| Crystal | Case | Method | Remark | Transition-state energy relative to the gas-phase reactant [eV] |
|---|---|---|---|---|
| H2O* dissociation into OH* + H* on the Mo(110) surface at an acac coverage of 2.3 nm⁻² | 1.75 nm² cell, acac: acetylacetonate | RPBE//rev-vdW-DF2 | the layer has a lower arrangement that the search missed; the barrier may be too high, as the path starts above the reactants' lowest state; any barrier to entering the layer is left out | 0.63 |
| O2* → 2 O* on CH3-precovered Ru(0001) (5.9 CH3/nm²) | 1.02 nm² cell | RPBE//rev-vdW-DF2 | any barrier to entering the layer is left out | -1.52 |